Simulation summary

I-adsorbed Ir(111) (θ = 11.8 I/nm², initially adsorbate-free surface), removal of one surface atom as IrI3(g), 0.76 nm² surface cell by r²SCAN+rVV10 (remark: not checked against measurements; a rebuilt layer, which a real surface needn't reach; an upper bound) -> E_removal (easiest site found, any ligands from the surface) 3.24 eV